Simulation summary

## BaCu2GaGe (P4/nmm)
r2SCAN meta-GGA results
plasma frequency: 4.46 eV
rms Fermi velocity: 5.30 ×10⁵ m/s
resistivity times mean free path: 14.1 ×10⁻¹⁶ Ω m²
lowest plasma frequency: 3.22 eV
highest plasma frequency: 4.96 eV
resistivity times mean free path along best axis: 11.4 ×10⁻¹⁶ Ω m²

## SrBi3 (Immm)
r2SCAN+rVV10 results
reflectance (450 nm): 61 %
reflectance (550 nm): 67 %
reflectance (633 nm): 67 %
reflectance (650 nm): 68 %

## orthorhombic Ga3Ni5Ba (Cmcm)
r2SCAN meta-GGA results
states at the Fermi level: 0.44 per eV per atom

## monoclinic FeBAs2O6 (C2/c)
r2SCAN+U+rVV10 results
electron effective mass: 19.00 m_e

## hexagonal SnCo3Zr2 (P63/mmc)
r2SCAN meta-GGA results
mean Bader charge (Zr): 1.36 e
mean Bader charge (Co): -0.66 e
mean Bader charge (Sn): -0.74 e

## tetragonal Zn4YBa3 (P4/mmm)
r2SCAN meta-GGA results
absorption of a small sphere in water (400 to 700 nm): 31 μm²/μm³
absorption of a small sphere in water (700 to 1350 nm): 7.4 μm²/μm³

## monoclinic SnCuLaS3 (P21/m), 119Sn Mössbauer resonance
r2SCAN meta-GGA results
isomer shift against CaSnO3 or SnO2 (Sn): 4.02 mm/s
quadrupole splitting (Sn): 0.24 mm/s
field gradient Vzz (Sn): -2.84 ×10²¹ V/m²
field gradient's asymmetry (Sn): 0.25

## orthorhombic PdNa3H4 (Pmn21)
r2SCAN meta-GGA results
states at the Fermi level per eV per atom of its element (Pd 4d): 0.18
states at the Fermi level per eV per atom of its element (H 1s): 0.076

## monoclinic Fe2Sr2Ge2N (C2/m)
r2SCAN meta-GGA results
elastic constant (C46): 7.9 GPa

## Sc2HfNiIr2Al3 (Amm2)
r2SCAN meta-GGA results
wavelength (dip in reflectance): 610 nm
reflectance (dip in reflectance): 50 %

## rhombohedral NH7F4 (R3c)
r2SCAN+rVV10 shifted to the HSE06 gap results
refractive index at 589 nm (across c): 1.36
refractive index at 589 nm (along c): 1.32

## Ba3TeO6 (R-3)
r2SCAN meta-GGA results
electrons per atom (filled shells, Ba 5p): 5.9
band centre from the valence band top (filled shells, Ba 5p): -10.76 eV
electrons per atom (filled shells, Te 5s): 0.7
band centre from the valence band top (filled shells, Te 5s): -8.44 eV
electrons per atom (filled shells, Te 5p): 1.2
band centre from the valence band top (filled shells, Te 5p): -4.41 eV